| crystal | symmetry | system | functional | remark | work function φ [eV] | experiment |
|---|---|---|---|---|---|---|
| Nb3Mo4 | C2/m | (001) surface, 21.3 Å film | PBE | - | 3.64 | - |
| CoCu | P$\bar{6}$m2, #187 | (11$\bar{2}$0)-oriented surface, 4.9 Å film | PBEsol | - | 4.54 | - |
| MgRh | - | (110) film, about 11 Å thick, with Au for the outermost Rh | PBE | - | 4.17 | - |
| SnHfGe$_{2}$ | R3m, #160 | (11$\bar{2}$0)-oriented surface, 13.0 Å film | PBE | doubtful: the cells may differ in a second way, such as a distortion that only some of them made, so their differences needn't come from the stated change | 4.48 | - |
| SrPb | Cmcm, #63 | (010)-oriented surface, 18.6 Å film | r2SCAN | - | 2.23 | - |
| δ-WN | P-6m2 | (11-20) surface, 8.5 Å film | PBEsol | - | 4.55 | WN (phase not stated): work function 5 eV |
| Co$_{3}$Cu | Pm$\bar{3}$m, #221 | (111)-oriented surface, 8.2 Å film | PBEsol | - | 5.08 | - |
| TiNbSi$_{4}$ | F222, #22 | (110)-oriented surface, 8.3 Å film | PBE | - | 4.18 | - |
| pseudobrookite-type trititanium pentaoxide | - | (001)-oriented surface, 14.6 Å film | LDA | - | 3.49 | - |
| Ba3Al2Si2 | - | (010) film, about 10 Å thick | PBE | - | 2.74 | - |
| Co$_{2}$PdNi | Pmmm, #47 | (110)-oriented surface, 8.3 Å film | PBE | - | 4.87 | - |
| titanium disulphide (TiS$_{2}$) | P$\bar{3}$m1, #164 | ultrathin sheet, 4 layers | PBE+D3(BJ) | - | 5.83 | - |
| CoNi$_{3}$ | I4/mmm, #139 | (100)-oriented surface, 6.9 Å film | PBEsol | - | 4.95 | - |
| platinum digermanide (PtGe$_{2}$) | Pnnm, #58 | (100)-oriented surface, 11.6 Å film | PBEsol | - | 4.80 | - |
| TaNb2CN2 | Immm | (001) surface, 14.0 Å film | PBE | - | 3.30 | - |
| ordered WGe$_{0.5}$Si$_{1.5}$ | Amm2, #38 | (010)-oriented surface, 11.5 Å film | r2SCAN | - | 4.27 | - |